Within GGA-PBEsol, Ba₂YTaS₆ (Fm3̄m) (under an applied pressure of 4 GPa) is found to have a theoretical smallest direct gap of 0.319 eV.